intermetallic LaCu$_{4}$Zn$_{8}$ (I4/mmm)
functional: r2SCAN
L*: 85
CIELAB a*: -2
b*: 2
C*: 2

Mg4AgAu5 (P4/mmm)
functional: r2SCAN
L*: 94
CIELAB a*: 0.00
b*: 1
C*: 1